Q: What does DFT-PBEsol give for Ca3Zn (Pm-3m, #221)?
A: The atomic volume is 31.0 Å³/atom.

Q: What does DFT-PBEsol give for TlPN2 (Fd-3m, #227)?
A: The incompressibility is 186 GPa.